MnAuSn in F-43m, #216 was studied in DFT-PBEsol, where its ωp for majority-spin electrons equals 5.4 eV, its majority-spin DOS at EF equals 0.19 per eV per atom, its e–ph coupling parameter λ_maj of majority-spin electrons equals 0.29, its λtr (majority spin) equals 0.27, its ħω_p (minority spin) equals 0.50 eV and its density of states at the Fermi energy in the minority spin channel equals 0.078 per eV per atom.